Simulation summary

Q: What does SCAN+rVV10 give for GeSb (Fm-3m) (same cell size and shape as AuSb) (remark: doubtful)?
A: The mean Fermi velocity ⟨v<sub>F</sub>⟩ is 15.51 10⁵ m/s.

Task: estimate the PET-OMat-S (machine-learned potential) result for Mg4BeCdTe6 (Cm).
Answer: mean atomic volume 32.6 Å^3/atom

In experiments on Zn2TiO4 (cubic inverse spinel, Fd-3m), the optical gap is 3.56 eV (direct Tauc plot, phase assigned within multiphase powder, diffuse reflectance Tauc plot).
Task: estimate the evGW0@r2SCAN result for Zn2TiO4 (P-3m1).
Answer: theoretical energy gap 5.03 eV

Task: estimate the HSE06 result for ZrCdCu (P-6m2).
Answer: mean density of states in a window of roughly ±0.2 eV centred on E<sub>F</sub> 0.475 states/eV per atom and mean Fermi velocity ⟨v<sub>F</sub>⟩ 4.707 10⁵ m/s

Task: estimate the LDA result for Rb3NbSe4 (I-43m) (remark: doubtful: it includes the strain energy of another functional's geometry).
Answer: formation energy from the elements -1.06 eV per atom

Task: estimate the r2SCAN result for W<sub>2</sub>NbZrN<sub>4</sub> (Pmm2).
Answer: theoretical energy gap 0.00 eV

Task: estimate the MACE-MPA-0 (machine-learned potential) result for Re5Ga (Cmmm).
Answer: compression modulus 264 GPa

Task: estimate the r2SCAN+rVV10 result for Rb2CrBr4 (I4/mmm).
Answer: formation energy from the elements -1.77 eV per atom

Task: estimate the PET-OMat-S (machine-learned potential) result for Mg2RuGa3 (R-3m).
Answer: Hill shear modulus 50.60 GPa, Young's modulus (Voigt–Reuss–Hill average) 128.6 GPa, elastic stiffness c11 138.9 GPa, elastic stiffness c12 57.80 GPa, elastic stiffness c13 62.30 GPa and elastic stiffness c33 217.5 GPa

Task: estimate the PBEsol result for Al<sub>2</sub>In<sub>3</sub>N<sub>4</sub>Sb (R3m).
Answer: formation energy from the elements -0.34 eV per atom

Q: What does HSEsol give for Sn4S5 (I4/m) (+2.4% biaxial strain in the (110) plane)?
A: The theoretical energy gap is 0.00 eV.

Task: estimate the HISS+SOC result for Zn<sub>3</sub>LaSi (I4mm).
Answer: theoretical energy gap 0.00 eV

Task: estimate the LDA result for Cd<sub>2</sub>Si<sub>2</sub>PSbAs<sub>2</sub> (C2) (under uniaxial strain of -1% in the [010] direction).
Answer: mean atomic volume 23.6 Å^3/atom

Q: What does PET-OMAD-S (machine-learned potential) give for InLaTe<sub>2</sub> (Amm2)?
A: The compression modulus is 47 GPa.

Q: What does rVV10 give for Ga<sub>2</sub>Te<sub>3</sub> (R-3m) (same cell size and shape as In<sub>2</sub>Te<sub>3</sub>)?
A: The lowest optical phonon frequency at Γ (imaginary shown as negative) is -73.44 cm⁻¹.

Task: estimate the r2SCAN+SOC result for HfZr4 (Immm) (+2% biaxial strain in the (010) plane).
Answer: mean density of states in a window of roughly ±0.2 eV centred on E<sub>F</sub> 0.835 states/eV per atom, elastic strain energy 11.52 meV atom⁻¹ and average in-plane stress (tensile positive) 3.817 GPa

Task: estimate the PET-OMAD-S (machine-learned potential) result for Al<sub>4</sub>Ir<sub>5</sub>Ta (P4/mmm).
Answer: mean atomic volume 13.8 Å^3/atom

Q: What does PET-OMat-S (machine-learned potential) give for pyrite-type MgSe<sub>2</sub>?
A: The mean atomic volume is 23.1 Å^3/atom.

Task: estimate the LDA result for CuLaAs (P6<sub>3</sub>/mmc).
Answer: formation energy from the elements -0.96 eV per atom

Task: estimate the r2SCAN result for Hg<sub>2</sub>CdZnSeTe<sub>3</sub> (Pmm2) (remark: without LO-TO splitting).
Answer: highest optical phonon frequency at Γ 175 cm⁻¹

Q: What does PET-MAD-S 1.6 (machine-learned potential) give for TiZrSb (P4/nmm)?
A: The lowest optical phonon frequency at Γ (imaginary shown as negative) is 65.34 cm⁻¹.

Q: What does SevenNet-l3i5 (machine-learned potential) give for Sc<sub>3</sub>YO<sub>8</sub> (Cm) (under biaxial strain of +0.8% in the (010) plane)?
A: The mean atomic volume is 11.6 Å^3/atom.

Task: estimate the HISS result for Rb3YCl6 (R-3) (on the lattice of Rb3LaCl6).
Answer: theoretical minimum direct energy gap 7.105 eV

Task: estimate the PBEsol result for NiCu<sub>3</sub>Ru<sub>4</sub>P<sub>4</sub> (P-43m) (remark: doubtful).
Answer: mean density of states in a window of roughly ±0.4 eV centred on E<sub>F</sub> 0.404 states/eV per atom